DFT results

Crystal & Symmetry & Case & Theory & DOS mass of electrons m$_{de}$ from G0W0 quasiparticle bands [mₑ] \\
\hline
BaSi6N8 & Imm2 & start: r²SCAN, carriers: electrons & G0W0 from r2SCAN, with spin-orbit coupling where it matters, at 300 K & 1.93 \\
4H-SiC & - & start: r²SCAN, carriers: electrons & G0W0 from r2SCAN, with spin-orbit coupling where it matters, at 300 K & 0.73 \\